Simulation summary

crystal; symmetry; theory; remark; CBM effective mass [m_e]
ordered MgS0.8Te0.2; I4/m, no. 87; GGA-PBEsol; doubtful; 0.31
ordered Al0.25In0.5Ga0.25P0.75Sb0.25; Pm, no. 6; r2SCAN+rVV10+SOC; -; 0.13